DFT results

a-InGaZnO₄, O atom (bonded to 3 In and 1 Zn; 3.33 Å from the defect) at an O vacancy holding one H (charge +1; as H on metal; the missing O was bonded to 1 In, 2 Ga and 1 Zn; nearest metals Ga at 1.8 Å, Zn at 2.1 Å, In at 2.3 Å, Ga at 2.3 Å and Ga at 3.4 Å) by LAK on r²SCAN geometries (remark: such values missed their lab check; a learned potential made the glass) => quadrupole coupling C_Q of ¹⁷O 2.64 MHz